Task: estimate the r2SCAN+DMFT at 600 K with a fixed double counting result for ThNi5 in P6/mmm (double counting: fixed, kelvin: 600).
Answer: proportion of states on the magnetic ions at the poorer edge of the DMFT band gap, defined as 0 if the gap is absent or set by a broad band 0.00 %

Task: estimate the r2SCAN+DMFT at 600 K result for HfVO4 in C2/m.
Answer: proportion of states on the magnetic ions at the poorer edge of the DMFT band gap, defined as 0 if the gap is absent or set by a broad band 82 %

Q: What does PBEsol+DMFT at 600 K with a fixed double counting give for Ti2Sn in P63/mmc?
A: The proportion of states on the magnetic ions at the poorer edge of the DMFT band gap, defined as 0 if the gap is absent or set by a broad band is 0.00 %.

Q: What does PBEsol+DMFT at 600 K with a fixed double counting give for HfTa3C4 in Pm-3m?
A: The proportion of states on the magnetic ions at the poorer edge of the DMFT band gap, defined as 0 if the gap is absent or set by a broad band is 0.00 %.